First-principles data

compound & system & theory & remark & result \\
\hline
clean Re(0001) single-crystal surface & ordered monolayer of the carboxylic acid C19H38O2 (R-COOH → RCOO* + ½ H2, R = octadecyl) & rev-vdW-DF2 & not checked against measurements; a small difference, which magnifies errors & differential reaction energy per molecule from 3.81 to 4.36 molecules/nm² (negative = favorable) -3.0 eV; differential reaction energy per molecule from 4.36 to 5.08 molecules/nm² (negative = favorable) -2.3 eV \\
clean Ni(111) single-crystal surface & ordered monolayer of the thiol C12H26S (R-SH → RS* + ½ H2, R = dodecyl) & optB88-vdW on rev-vdW-DF2 geometries & not checked against measurements; a small difference, which magnifies errors & differential reaction energy per molecule from 3.85 to 4.81 molecules/nm² (negative = favorable) -3.2 eV \\
rutile SnO2, clean (110) surface & ordered monolayer of the phosphonic acid C12H27O3P (R-PO(OH)2 → RPO3H* + H*, R = dodecyl, H* on a surface anion) & BEEF-vdW on rev-vdW-DF2 geometries & not checked against measurements; sensitive to the slab's thickness; a small difference, which magnifies errors; at one density or more, a proton has passed between the heads, so the equation gives their average form; at one density or more, protons moved, so the layer isn't quite the equation's product & differential reaction energy per molecule from 2.33 to 3.11 molecules/nm² (negative = favorable) -2.4 eV \\
bare WC(0001), ending in W & ordered monolayer of the carboxylic acid C7H6O2 (R-COOH → RCOO* + ½ H2, R = phenyl) & optB88-vdW on rev-vdW-DF2 geometries & not checked against measurements; a small difference, which magnifies errors; at one density or more, a carboxylate has bent over, and binds through its carbon too; at one density or more, a ring has leant over, and binds through its carbons & differential reaction energy per molecule from 3.42 to 3.90 molecules/nm² (negative = favorable) -6.8 eV; differential reaction energy per molecule from 3.90 to 4.55 molecules/nm² (negative = favorable) -1.2 eV \\
bare rutile TiO2(110) & ordered monolayer of the phosphonic acid C6H6F9O3P (R-PO(OH)2 → RPO3H* + H*, R = 1H,1H,2H,2H-perfluorohexyl, H* on a surface anion) & r²SCAN+rVV10 on rev-vdW-DF2 geometries & not checked against measurements; sensitive to the slab's thickness; a small difference, which magnifies errors; at one density or more, protons moved, so the layer isn't quite the equation's product & differential reaction energy per molecule from 2.61 to 3.49 molecules/nm² (negative = favorable) -1.7 eV \\
rutile GeO2, clean (110) surface & ordered monolayer of the amine C12H27N (R-NH2 → RNH2*, R = dodecyl) & r²SCAN+rVV10 on rev-vdW-DF2 geometries & not checked against measurements; sensitive to the slab's thickness; a small difference, which magnifies errors; at one density or more, not every molecule is bonded to the surface & differential reaction energy per molecule from 3.74 to 4.20 molecules/nm² (negative = favorable) -1.0 eV \\
clean Ag(111) single-crystal surface & ordered monolayer of the amine C12H27N (R-NH2 → RNH2*, R = dodecyl) & rev-vdW-DF2 & not checked against measurements; a small difference, which magnifies errors; at one density or more, not every molecule is bonded to the surface & differential reaction energy per molecule from 4.63 to 5.56 molecules/nm² (negative = favorable) -2.1 eV \\
adsorbate-free β-phase Ga2O3(010) & ordered monolayer of the sulfonic acid C6H6O3S (R-SO3H → RSO3* + H*, R = phenyl, H* on a surface anion) & rev-vdW-DF2 & not checked against measurements; the uncoated surface has a lower, rebuilt form; a small difference, which magnifies errors & differential reaction energy per molecule from 1.46 to 2.91 molecules/nm² (negative = favorable) -2.5 eV; differential reaction energy per molecule from 2.91 to 4.37 molecules/nm² (negative = favorable) -2.1 eV \\
wurtzite ZnO, clean (10-10) surface & ordered monolayer of the carboxylic acid C12H24O3 (R-COOH → RCOO* + H*, R = 11-hydroxyundecyl, H* on a surface anion) & optB88-vdW on rev-vdW-DF2 geometries & not checked against measurements; a small difference, which magnifies errors & differential reaction energy per molecule from 2.98 to 3.98 molecules/nm² (negative = favorable) -2.7 eV; differential reaction energy per molecule from 3.98 to 4.47 molecules/nm² (negative = favorable) -3.0 eV \\
clean Pt(111) single-crystal surface & ordered monolayer of the phosphonic acid C4H11O3P (R-PO(OH)2 → RPO3H* + ½ H2, R = butyl) & optB88-vdW on rev-vdW-DF2 geometries & not checked against measurements; a small difference, which magnifies errors & differential reaction energy per molecule from 3.75 to 4.28 molecules/nm² (negative = favorable) -0.8 eV \\
clean Mo(110) single-crystal surface & ordered monolayer of the carboxylic acid C12H25NO2 (R-COOH → RCOO* + ½ H2, R = 11-aminoundecyl) & optB88-vdW on rev-vdW-DF2 geometries & not checked against measurements; a small difference, which magnifies errors; at one density or more, a carboxylate has bent over, and binds through its carbon too & differential reaction energy per molecule from 3.58 to 4.09 molecules/nm² (negative = favorable) -3.2 eV; differential reaction energy per molecule from 4.09 to 4.77 molecules/nm² (negative = favorable) -3.9 eV \\
clean Ta(110) single-crystal surface & ordered monolayer of the carboxylic acid C7H6O2 (R-COOH → RCOO* + ½ H2, R = phenyl) & BEEF-vdW on rev-vdW-DF2 geometries & not checked against measurements; a small difference, which magnifies errors; at one density or more, a carboxylate has bent over, and binds through its carbon too & differential reaction energy per molecule from 3.72 to 4.35 molecules/nm² (negative = favorable) -2.3 eV; differential reaction energy per molecule from 4.35 to 5.21 molecules/nm² (negative = favorable) 0.8 eV \\